Crystal  Symmetry  Case  Theory  Remark  Result
Sc3AlN4  Pm  +3% uniaxial strain along [100], other dimensions held  CHGNet 0.3.0 (machine-learned potential)  doubtful  strain energy E_s 7.781 meV per atom; σ_uniaxial (tensile > 0) 5.545 GPa
Li2ZrTeO6  R3  biaxially strained by -0.8% in the (0001) plane  LDA+SOC  -  strain energy E_s 0.963 meV per atom; average in-plane stress (σ_xx + σ_yy)/2 (tensile > 0) -1.895 GPa
YIn2N3  C2/c  biaxially strained by -3% in the (001) plane  DFT-PBEsol  -  strain energy E_s 28.91 meV per atom; average in-plane stress (σ_xx + σ_yy)/2 (tensile > 0) -12.09 GPa
α-CsCl  Pm-3m  +1.5% biaxial strain in the (111) plane, other dimensions held  DFT (r2SCAN)  -  strain energy E_s 1.443 meV per atom; average in-plane stress (σ_xx + σ_yy)/2 (tensile > 0) 0.588 GPa
Ge2Sb2Te5  Cm  +2% biaxial strain in the (001) plane  DFT-PBE  doubtful  strain energy E_s 6.001 meV per atom
SnSi2Ge3  I-4m2  biaxially strained by -0.75% in the (001) plane  GFN1-xTB (tight binding)  -  strain energy E_s 0.862 meV per atom; average in-plane stress (σ_xx + σ_yy)/2 (tensile > 0) -0.755 GPa
monoclinic cobalt monogermanide  -  biaxially strained by +2.4% in the (001) plane  DFT (LDA)  doubtful  strain energy E_s 15.10 meV per atom
InGaAlN3  Cc  +0.8% axial strain in the [010] direction  PET-OMAD-S (machine-learned potential)  -  strain energy E_s 0.574 meV per atom; σ_uniaxial (tensile > 0) 1.853 GPa
GeSi2O6  C2  +3% axial strain in the [100] direction  rigid-ion Morse (force field)  -  strain energy E_s 2.260 meV per atom; σ_uniaxial (tensile > 0) 1.849 GPa
Sc4InN5  Immm  biaxially strained by +1.5% in the (100) plane  PET-OMat-S+D3(BJ) (machine-learned potential)  -  strain energy E_s 6.814 meV per atom; average in-plane stress (σ_xx + σ_yy)/2 (tensile > 0) 6.254 GPa
zinc-blende ZnS  F-43m  ε_biax = -3.6% in the (001) plane, all other strains zero  DFT-PBEsol  -  strain energy E_s 30.38 meV per atom; average in-plane stress (σ_xx + σ_yy)/2 (tensile > 0) -7.297 GPa
MgCdZnO3  Cm  +3% uniaxial strain along [001], other dimensions held  DFT-PBEsol  -  strain energy E_s 4.766 meV per atom; σ_uniaxial (tensile > 0) 4.123 GPa
CdZnS2  P-4m2  biaxially strained by -0.5% in the (110) plane  PBE+D3  -  strain energy E_s 0.273 meV per atom; average in-plane stress (σ_xx + σ_yy)/2 (tensile > 0) -0.338 GPa
cristobalite-type boron arsenate  I-4  biaxially strained by +2% in the (110) plane  DFT (LDA)  -  strain energy E_s 3.600 meV per atom; average in-plane stress (σ_xx + σ_yy)/2 (tensile > 0) 2.578 GPa
MgCu2  I4/mmm  -1.5% axial strain in the [100] direction  WC  doubtful  strain energy E_s -0.433 meV per atom
CaZn2  P6/mmm  ε_biax = +2% in the (0001) plane, all other strains zero  MACE-MPA-0 (machine-learned potential)  -  strain energy E_s 5.821 meV per atom; average in-plane stress (σ_xx + σ_yy)/2 (tensile > 0) 2.043 GPa